## wurtzite aluminium nitride, carbon–hafnium complex (CN–HfAl), charge -1, spin 1/2, about Cs symmetry, nucleus: Al with 1 C at 1.90 Å and 3 N at 1.90 to 1.91 Å, 3.22 Å from the atom with the most spin
hybrid DFT (HSE06) results
remark: the isotropic part lacks core polarization
²⁷Al Fermi contact coupling A_iso: 28.1 MHz
axial part b of the aluminum-27 hyperfine interaction (A∥ = A_iso + 2b): 0.87 MHz

## amorphous In2O3, O atom (bonded to 4 In at 2.07 to 2.30 Å) (the lower in coupling of 2 such), quenched structure 5, no defects
HSE06 on r2SCAN geometries results
remark: such values missed their lab check; a learned potential made the glass
C_Q(¹⁷O): -3.24 MHz